Calculated properties

Task: estimate the SOGGA result for Hf6Co4SiGe5 [Cm].
Answer: density of electronic states g(E) within roughly 0.4 eV on either side of the Fermi level 0.642 states/eV per atom and ΔH_mix relative to Hf3Co2Si3 (Cmcm) and Hf3Co2Ge3 (Cmcm) -9.869 meV atom⁻¹

Q: What does OFR2 give for a neutral Ru vacancy defect in Nb2RuPd5 [Pbam] (32-atom host supercell)?
A: The density of electronic states g(E) within roughly 0.4 eV on either side of the Fermi level is 0.757 states/eV per atom.

Q: What does LDA give for LaCo2GeN [Cmcm]?
A: The density of electronic states g(E) within roughly 0.4 eV on either side of the Fermi level is 0.905 states/eV per atom, the spin polarisation near the Fermi level is -1.06 % and the maximum local spin moment is 0.409 Bohr magnetons.

Q: What does PBEsol give for Sn at the Al position in Ti2AgAl3 [R-3m] (substitution level 1/12)?
A: The density of electronic states g(E) within roughly 0.4 eV on either side of the Fermi level is 0.843 states/eV per atom, the net magnetic moment of the simulation cell (spin only) is 0.000 Bohr magnetons and the maximum local spin moment is 0.000 Bohr magnetons.

Task: estimate the HSE06 result for a neutral H interstitial in Zr5Ag [P4/mmm] (24-atom cell).
Answer: density of electronic states g(E) within roughly 0.4 eV on either side of the Fermi level 0.808 states/eV per atom

Q: What does r²SCAN give for Ge at the Al position in PdNi4AlP [P4/mmm] (substitution level 1/4)?
A: The density of electronic states g(E) within roughly 0.4 eV on either side of the Fermi level is 0.331 states/eV per atom.

Task: estimate the r²SCAN result for a neutral Ge vacancy defect (next to 10 Ni) in CoNi6Ge4 [P3m1] (33-atom host supercell).
Answer: density of electronic states g(E) within roughly 0.4 eV on either side of the Fermi level 0.699 states/eV per atom

Q: What does r2SCAN+rVV10 give for a neutral Zr vacancy defect in ZrAgZnSn [Pmmm] (32-atom host supercell)?
A: The density of electronic states g(E) within roughly 0.4 eV on either side of the Fermi level is 0.404 states/eV per atom.

Q: What does r2SCAN+rVV10 give for Ti4VO8 [C2/m]?
A: The density of electronic states g(E) within roughly 0.4 eV on either side of the Fermi level is 0.379 states/eV per atom, the spin polarisation near the Fermi level is 18.37 % and the maximum local spin moment is 1.542 Bohr magnetons.

Q: What does r2SCAN+D3(BJ) give for Ca2MgInO [P4/mmm]?
A: The density of electronic states g(E) within roughly 0.4 eV on either side of the Fermi level is 0.289 states/eV per atom.

Task: estimate the HSE06 result for a neutral Eu-on-Pt antisite in EuPt2Si2 [Fmmm] (30-atom host supercell).
Answer: density of electronic states g(E) within roughly 0.4 eV on either side of the Fermi level 0.379 states/eV per atom, spin polarisation near the Fermi level 2.03 %, net magnetic moment of the simulation cell (spin only) 7.034 Bohr magnetons and maximum local spin moment 6.894 Bohr magnetons

Task: estimate the HSE06 result for Nb at the Ta position (next to 6 Ir, 5 Si and 4 Ta) in ZrTa3Ir4Si4 [Pm] (substitution level 1/6).
Answer: density of electronic states g(E) within roughly 0.4 eV on either side of the Fermi level 0.292 states/eV per atom

Task: estimate the r2SCAN+SOC result for a neutral C interstitial in Sr3Pt4Zn4 [I-42m] (33-atom cell).
Answer: density of electronic states g(E) within roughly 0.4 eV on either side of the Fermi level 0.362 states/eV per atom

Task: estimate the HSE06 result for Au at the Ti position in D022 TiAl3 (substitution level 1/9).
Answer: density of electronic states g(E) within roughly 0.4 eV on either side of the Fermi level 0.341 states/eV per atom

Q: What does HSE06 give for Li at the Cu position (site 1 of 4) in Cu10Sn3 [P63/m] (substitution level 1/20)?
A: The density of electronic states g(E) within roughly 0.4 eV on either side of the Fermi level is 0.173 states/eV per atom.

Q: What does HISS give for Hg at the Zn position (site 3 of 3) in CaZn11 [I41/amd] (substitution level 1/22)?
A: The density of electronic states g(E) within roughly 0.4 eV on either side of the Fermi level is 0.166 states/eV per atom.